Simulation summary

| Formula | Space group | Case | Theory | Remark | Result |
|---|---|---|---|---|---|
| ordered Cd0.5Zn0.5In2O4 | No. 160 | neutral interstitial hydrogen atom, 28-atom cell, chemical potentials of the pure elements | DFT (LDA) | doubtful: it includes the strain energy of another functional's geometry | E_f -0.60 eV |
| MgZnGeSiO6 | Cc | - | rigid-ion Morse (force field) | - | mean atomic volume 11.7 Å³ per atom |
| Cs2NiBrCl5 | No. 107 | iodine substituting for chlorine (site 1 of 2), x_I = 20% | MN12-SX | - | calculated HOMO-LUMO gap 2.080 eV |
| Ga7AlSb8 | Amm2 | Ge substituting for Ga (site 3 of 4), 1 in 14 | DFT (r2SCAN) | doubtful | energy of substitution 1.08 eV |
| ordered AlP0.25As0.25Sb0.5 | No. 160 | neutral aluminum vacancy (next to 1 P and 3 Sb), supercell size: 32 atoms | DFT (r2SCAN) | - | avg. 1NN radial relaxation around the defect (+ outward, − inward) -0.203 Å; displacement d_max of the most displaced host atom 0.296 Å |
| chalcopyrite CuInSe2 | - | zinc substituting for copper, on 1 of 10 sublattice sites | r²SCAN+D3(BJ) | - | calculated HOMO-LUMO gap 0.000 eV |
| rock-salt InP | No. 225 | hafnium substituting for indium, x_Hf = 6.25% | DFT (LDA) | - | electronic DOS in a window of about ±0.4 eV centered on the Fermi energy 0.481 states/eV per atom |
| Mo2Si3C5 | No. 8 | neutral silicon-on-molybdenum antisite, supercell size: 30 atoms | HISS | - | electronic DOS in a window of about ±0.4 eV centered on the Fermi energy 0.078 states/eV per atom |
| YZrP2 | No. 166 | neutral zirconium interstitial, 28-atom cell, chemical potentials of the pure elements | r²SCAN+D3(BJ) | - | E_f 5.32 eV |
| Y2GaSi2 | Immm | (100) surface, 4.0 Å film | DFT-PBEsol | - | work function 3.50 eV |
| LiCdInSe3 | Cm | - | DFT (r2SCAN) | - | mean atomic volume 27.1 Å³ per atom |
| ordered In0.2Ga0.4Al0.4Sb | No. 8 | magnesium substituting for gallium (site 1 of 2), on 1 of 6 sublattice sites | DFT (LDA) | doubtful: it includes the strain energy of another functional's geometry | energy of substitution 0.11 eV |
| V3Al(010) surface | No. 65 | 6.4 Å slab | hybrid DFT (HSE06) | doubtful: it includes the strain energy of another functional's geometry | γ_surf 2.15 J/m^2 |
| Au4Ag5(110) surface | No. 139 | 12.2 Å slab | WC | - | work function 4.76 eV |
| CrMnIrSi | No. 216 | arsenic substituting for silicon, on 1 of 8 sublattice sites | DFT (r2SCAN) | - | electronic DOS in a window of about ±0.4 eV centered on the Fermi energy 0.437 states/eV per atom; spin polarization around the Fermi energy 42.46 %; total magnetic moment per cell 64.86 μB; max. atomic spin moment m_s 3.991 μB |
| CoMgIn3 | Pm-3m | - | DFT-PBEsol | - | K_0 59 GPa |
| ordered Sn0.5Ge0.5SeTe | No. 1 | - | optB86b-vdW | doubtful: it includes the strain energy of another functional's geometry | enthalpy of formation -0.13 eV/atom |
| MoTe2 | - | vanadium substituting for molybdenum in a sheet, on 1 of 12 sublattice sites | DFT (r2SCAN) | - | lattice constant a 3.562 Å; distance between the outermost atomic planes 3.592 Å; average bond length at the dopant site (6 nearest neighbors) 2.686 Å; ΔA_atom/A_atom -0.011 % |
| Ba5Zn4Ga(110) surface | No. 123 | 5.6 Å slab | DFT-PBEsol | - | work function 2.39 eV |
| HgZn2O3 | No. 43 | indium substituting for zinc (site 1 of 3), on 1 of 8 sublattice sites | hybrid DFT (HSE06) | - | calculated largest spacing between adjacent energy levels near the Fermi level 0.391 eV; calculated HOMO-LUMO gap 0.000 eV |
| ordered In0.25Ga0.75P0.5As0.5 | No. 38 | sulfur substituting for arsenic, on 1 of 8 sublattice sites | DFT-PBEsol | - | energy of substitution 0.07 eV |
| CaMg2Rh | Pnma | neutral Mg-on-Ca antisite, 32-atom cell, from the pure elements | DFT-PBEsol | - | E_f 0.42 eV |
| ScNi2B2C | I4/mmm | (100) surface, 8.4 Å film | DFT-PBEsol | - | electronic DOS in a window of about ±0.2 eV centered on the Fermi energy 0.570 states/eV per atom |
| rock-salt GaTe | - | platinum substituting for gallium, on 1 of 27 sublattice sites | hybrid DFT (HSE06) | doubtful | energy of substitution -1.04 eV |